DFT results

Within PBEsol, the (001) facet of ordered Ge₀.₅Si₀.₅O₂ in P2₁/c (9.4 Å thick layer) is found to have an ionization potential (IP) of 7.03 eV.

Within PBEsol0, BiSb₃SeTe₅ in Cm is found to have a calculated widest DOS gap near the Fermi level E_F of 0.781 eV and a calculated energy separation between the highest filled and lowest empty states of 0.781 eV.